| Formula | Symmetry | System | Theory | Result |
|---|---|---|---|---|
| Ag3LiCl4 | I-42m, No. 121 | (1 0 0) slab, 14.5 Å thick film | hybrid DFT (HSE06) | ionization energy 8.21 eV |
| Hf7C2N5 | I4/mmm, No. 139 | - | rMS-RPBEl | mean density of states in a window of roughly ±0.4 eV centred on E_F 0.239 states/eV per atom |